First-principles data

LuGa2Al2 (space group I4/mmm), (001) plane strained biaxially by -1% by WC (remark: doubtful) => D(E) averaged from about 0.2 eV below to about 0.2 eV above E_F 0.365 states/eV per atom
Ni2Cu (space group P-3m1), (0001) plane strained biaxially by -0.75% by LDA (VWN) => D(E) averaged from about 0.2 eV below to about 0.2 eV above E_F 1.356 states/eV per atom, average v_F 2.468 10⁵ m/s, degree of spin polarisation around E_F -64.63 %, largest atomic spin magnetic moment 0.444 μB
TiPdNi4 (space group F-43m) by GGA-PBEsol => D(E) averaged from about 0.2 eV below to about 0.2 eV above E_F 1.063 states/eV per atom
Sc2TaC2 (space group C2/c), (001) plane strained biaxially by -2% by r2SCAN+SOC => D(E) averaged from about 0.2 eV below to about 0.2 eV above E_F 0.336 states/eV per atom, strain-induced change in total energy 12.77 meV per atom, mean in-plane stress σ_∥ (positive = tensile) -7.312 GPa
CoCuAs (space group F-43m) by DFT-LDA => D(E) averaged from about 0.2 eV below to about 0.2 eV above E_F 0.838 states/eV per atom, average v_F 4.443 10⁵ m/s
SnSe2 (space group R-3m), +3% uniaxial strain along [11-20] by rev-vdW-DF2 => D(E) averaged from about 0.2 eV below to about 0.2 eV above E_F 0.216 states/eV per atom, average v_F 2.605 10⁵ m/s, strain-induced change in total energy 5.636 meV per atom, uniaxial stress σ (positive in tension) 2.141 GPa
Pt3Ni3Cd2 (space group Pmmm) by DFT-LDA => D(E) averaged from about 0.2 eV below to about 0.2 eV above E_F 1.061 states/eV per atom, degree of spin polarisation around E_F -29.63 %, largest atomic spin magnetic moment 0.487 μB
Nb2CSe2 (space group R-3m), +2% biaxial strain in the (0001) plane, other dimensions held by OFR2 (remark: doubtful: the average over energy may be far from the value at the Fermi level itself, and can even change the other way) => D(E) averaged from about 0.2 eV below to about 0.2 eV above E_F 0.256 states/eV per atom
Hf5Ru (space group P4/mmm), same cell size and shape as Nb5Ru by BEEF-vdW => D(E) averaged from about 0.2 eV below to about 0.2 eV above E_F 1.256 states/eV per atom
WNi7 (space group Fm-3m) by DFT-LDA => D(E) averaged from about 0.2 eV below to about 0.2 eV above E_F 1.129 states/eV per atom
Cu3Au-type PtNi3, under +2.4% shear between [110] and [001] by r²SCAN (remark: doubtful: the cells may be in different spin or electronic states, so their differences needn't come from the stated change) => D(E) averaged from about 0.2 eV below to about 0.2 eV above E_F 1.183 states/eV per atom, average v_F 2.982 10⁵ m/s, degree of spin polarisation around E_F -73.88 %, strain-induced change in total energy 1.805 meV per atom, shear stress component 2.755 GPa
TiAu4 (space group I4/m), (001) plane strained biaxially by +1% by GGA-PBEsol (remark: doubtful: the average over energy may be far from the value at the Fermi level itself, and can even change the other way) => D(E) averaged from about 0.2 eV below to about 0.2 eV above E_F 0.616 states/eV per atom
TiSnPtSe6 (space group P3m1), uniaxial strain ∥ [1-100]: +2% by r2SCAN+D3(BJ) => D(E) averaged from about 0.2 eV below to about 0.2 eV above E_F 0.157 states/eV per atom, strain-induced change in total energy 3.226 meV per atom, uniaxial stress σ (positive in tension) 2.245 GPa
UTi2 (space group Fd-3m) by optPBE-vdW => D(E) averaged from about 0.2 eV below to about 0.2 eV above E_F 2.115 states/eV per atom
RuIrCu3Al5 (space group Cm) by vdW-DF-C09 => D(E) averaged from about 0.2 eV below to about 0.2 eV above E_F 0.318 states/eV per atom
Y2MnNi4As3 (space group P-4m2), on the lattice of Y2MnNi4P3 by MS1 => D(E) averaged from about 0.2 eV below to about 0.2 eV above E_F 0.550 states/eV per atom, degree of spin polarisation around E_F -3.71 %, largest atomic spin magnetic moment 3.310 μB
Si3Ge6C (space group R3m), +2% uniaxial strain along [0001] by DFT-LDA => D(E) averaged from about 0.2 eV below to about 0.2 eV above E_F 0.064 states/eV per atom
RhSn2 (space group I4/mcm), -2% biaxial strain in the (110) plane by BLYP => D(E) averaged from about 0.2 eV below to about 0.2 eV above E_F 0.383 states/eV per atom
Zr4MoN5 (space group R-3m) by GGA-PBEsol => D(E) averaged from about 0.2 eV below to about 0.2 eV above E_F 0.443 states/eV per atom
Ru3Pt2Ni (space group P3m1) by optB86b-vdW => D(E) averaged from about 0.2 eV below to about 0.2 eV above E_F 1.278 states/eV per atom
La3Cu2Ga2 (space group C2/m) by r2SCAN+SOC => D(E) averaged from about 0.2 eV below to about 0.2 eV above E_F 0.759 states/eV per atom
CuAlSeTe (space group R3m) by r²SCAN => D(E) averaged from about 0.2 eV below to about 0.2 eV above E_F 0.184 states/eV per atom, average v_F 3.266 10⁵ m/s
Ag7Cu (space group P4/mmm), (110) plane strained biaxially by +1% by GGA-PBEsol => D(E) averaged from about 0.2 eV below to about 0.2 eV above E_F 0.280 states/eV per atom, strain-induced change in total energy 1.158 meV per atom, mean in-plane stress σ_∥ (positive = tensile) 1.188 GPa
Ti5Co4Ag (space group P4/mmm), uniaxially strained by +1.5% along [110], zero transverse strain by GGA-PBEsol => D(E) averaged from about 0.2 eV below to about 0.2 eV above E_F 1.181 states/eV per atom, largest atomic spin magnetic moment 0.632 μB, strain-induced change in total energy 1.789 meV per atom, uniaxial stress σ (positive in tension) 3.392 GPa
WAlO4 (space group Cmmm), +0.75% biaxial strain in the (001) plane by r2SCAN-L => D(E) averaged from about 0.2 eV below to about 0.2 eV above E_F 0.178 states/eV per atom, strain-induced change in total energy 1.535 meV per atom, mean in-plane stress σ_∥ (positive = tensile) 3.820 GPa
CuCN2 (space group R-3m), uniaxial strain ∥ [0001]: -1.5% by r2SCAN+D3(BJ) => D(E) averaged from about 0.2 eV below to about 0.2 eV above E_F 0.474 states/eV per atom, average v_F 3.995 10⁵ m/s
CoPt3 (space group Pm-3m), -1% uniaxial strain along [001] by WC => D(E) averaged from about 0.2 eV below to about 0.2 eV above E_F 1.373 states/eV per atom, average v_F 3.346 10⁵ m/s, degree of spin polarisation around E_F -39.57 %, largest atomic spin magnetic moment 1.868 μB, MAE (positive for easy axis) -0.056 meV per atom, magnetocrystalline anisotropy constant K (K > 0 for an easy axis) -0.638 MJ/m³ [measured: CoPt3 (phase not stated): magnetic anisotropy constant 0.38 MJ/m³ (uniaxial perpendicular Ku, polycrystalline MBE film grown on silica at 300 C); unstrained CoPt3 (Cu3Au type, Pm-3m): ordered moment 1.64 μB (for Co, atomically ordered)]
TaGeSb (space group P4/nmm) by SCAN => D(E) averaged from about 0.2 eV below to about 0.2 eV above E_F 0.284 states/eV per atom
Pd5Ag2Se (space group I4mm), same cell size and shape as Pd5Ag2Te by MS-B86bl => D(E) averaged from about 0.2 eV below to about 0.2 eV above E_F 0.504 states/eV per atom
Mo2SnC (space group R3m) by BLYP => D(E) averaged from about 0.2 eV below to about 0.2 eV above E_F 0.702 states/eV per atom, average v_F 3.967 10⁵ m/s
IrSn4 (space group Ccce), -1% uniaxial strain along [001] by OFR2 (remark: doubtful) => D(E) averaged from about 0.2 eV below to about 0.2 eV above E_F 0.383 states/eV per atom
TiFe2Al (space group P4/mmm), -2.25% biaxial strain in the (100) plane, other dimensions held by vdW-DF2 => D(E) averaged from about 0.2 eV below to about 0.2 eV above E_F 1.227 states/eV per atom, average v_F 1.957 10⁵ m/s, largest atomic spin magnetic moment 0.041 μB, strain-induced change in total energy 18.05 meV per atom, mean in-plane stress σ_∥ (positive = tensile) -9.977 GPa